Calculated properties

Formula, Symmetry, System, Functional, Volume [Å³/atom]
W2N, "P63/mmc, #194", -, HSE12s+SOC, 11.9
ordered In2.5Ga0.5S4, "I-4, #82", at 8 GPa, HSE06, 19.2
ZrSnS3Se, "P3m1, #156", -, SCAN+rVV10, 23.7
β-BaZrP2O8, -, -, LDA, 14.4
CaMgS2, "P4/mmm, #123", +1.2% biaxial strain in the (001) plane, PET-MAD-S 1.6 (machine-learned potential), 21.0
BaPt3O6, Cmmm, -, r²SCAN, 13.0
Mg2WO5, Cmcm, -, PBEsol, 12.0
NbW3CN3, "Amm2, #38", -, HSE06, 10.2